DFT results

## Sc3Cu2Ga (space group P-3m1), (12-34) surface
r²SCAN+rVV10 results
surface energy: 1.71 J/m2

## BiIn4Te3 (space group I4/mmm), (100) surface
r²SCAN+rVV10 results
surface energy: 0.42 J/m2

## antiperovskite CuNi3N, (210) face
r2SCAN results
surface energy: 2.03 J/m2

## GaLa3O6 (space group #36), (110) face
r2SCAN results
surface energy: 0.87 J/m2

## Lu2ScNi9 (space group R3m), (10-14) surface
r2SCAN results
surface energy: 2.13 J/m2

## RuCs2O4 (space group #62), (010) face
r²SCAN+rVV10 results
surface energy: 0.33 J/m2

## Co4LaB (space group #191), (11-20) face
r2SCAN results
surface energy: 1.78 J/m2

## β-Cu3Ti, (001) face
r2SCAN results
surface energy: 1.93 J/m2

## D022 Al3Ti, (001) face
r2SCAN results
surface energy: 1.95 J/m2

## Co3Y2Si (space group #166), (0001) face
r2SCAN results
surface energy: 1.21 J/m2

## Ni3CuO6 (space group #65), (130) face
r2SCAN results
surface energy: 1.70 J/m2

## C15 Fe2Zr (space group #227), (331) face
r2SCAN results
surface energy: 2.50 J/m2